{"formula": "Ru(0001) (clean) vs. a-SiO₂ (4.1 F per nm²)", "case": "initial uptake of bis(cyclopentadienyl)ruthenium with no inhibitor, at 10 Pa precursor", "xc": "transition-state theory on r2SCAN+rVV10 (no better than guessing on published processes)", "remark": "this method missed its lab check on sticking probabilities; first steps on ideal surfaces, not a film's selectivity; one patch of a glass that a learned potential made; the limits are for a further step that takes 1 s or no time; the slab has a lower form; this approach missed its lab check on selectivity; uptake on Ru(0001) may be too high", "lower limit of log10 of the uptake rate on Ru(0001) over that on fluorinated SiO₂ at 150 °C": 37.9, "lower limit of log10 of the uptake rate on Ru(0001) over that on fluorinated SiO₂ at 250 °C": 31.3, "lower limit of log10 of the uptake rate on Ru(0001) over that on fluorinated SiO₂ at 350 °C": 26.9, "upper limit of log₁₀ of R(Ru(0001))/R(F-passivated SiO₂) at T = 150 °C": 48.8, "upper limit of log₁₀ of R(Ru(0001))/R(F-passivated SiO₂) at T = 250 °C": 42.6, "upper limit of log₁₀ of R(Ru(0001))/R(F-passivated SiO₂) at T = 350 °C": 38.3}